Simulation summary

According to LC-ωPBE-D3(BJ)/SMD//B3LYP-D4, aqueous Hf-O scission with F⁻ as the etching species (Hf(OH)₃-OHf(OH)₃ cluster for HfO₂) (1 M etchant, 2 more waters treated explicitly, bond from the metal to the incoming group forms first) (remark: this method missed its lab check; includes the metal's uptake of water; the metal may hold too few waters; forms with a further bridge, which can be much lower, were left out) has a G(reactant complex) − G(separated reactants) at 25 °C of -40.1 kJ mol⁻¹, a G_rel of the 1st TS (forming Hf–F bond, 25 °C, zero at separated reactants) of -21.6 kJ mol⁻¹, a G_rel of the 1st intermediate (intact bond, new metal-bound group other than H2O, T = 25 °C, referenced to separated reactants) of -99.0 kJ mol⁻¹, a free energy of the hydrogen-transfer transition state TS2 with respect to the isolated reactants at 25 °C of -50.0 kJ mol⁻¹, a G_rel of intermediate 2 after coordination of a new non-water ligand to the metal and before bond cleavage (25 °C, reference: separated reactants) of -104.6 kJ mol⁻¹ and a G_rel of the 3rd TS (Hf–O bond scission with H transfer, T = 25 °C, zero at isolated reactants) of -49.4 kJ mol⁻¹.

According to DLPNO-CCSD(T)/CBS//B3LYP-D4 plus ωB97M-V/SMD solvation, the aqueous cleavage of the Si-O bond of Si(OH)2F-OH by F⁻ with NH4⁺ (3 further explicit waters, etchant at 1 mol/L, its parts already together, associative path) (remark: this method missed its lab check) has a G(reactant complex) − G(separated reactants) at 25 °C of 7.0 kJ mol⁻¹, a G_rel of the 1st TS (forming Si–F bond, 25 °C, zero at separated reactants) of 26.7 kJ mol⁻¹, a Gibbs free energy of the first intermediate (adduct) relative to the separated reactants at 25 °C of -1.6 kJ mol⁻¹, a G_rel of the 3rd TS (Si–O bond scission with H transfer, T = 25 °C, zero at isolated reactants) of 49.1 kJ mol⁻¹ and a ΔGPC relative to isolated reactants (T = 25 °C) of 12.8 kJ mol⁻¹.